DFT results

* surface obtained by adding 0.8 HBr units per nm² to clean Ge(100) with p(2×2) dimer buckling, recoil ejection of GeBr from the surface, whole GeBr group kicked along the outward surface normal, 3 Ge–Ge bonds to the surface, group's Ge atom 2.23 Å below the topmost atom, 1.28 nm² cell, 0 K: RPBE on r2SCAN geometries (remark: the same calculation in r2SCAN missed its lab check on differences between elements' cohesive energies) unrelaxed removal energy of neutral GeBr (all atoms fixed) 3.93 eV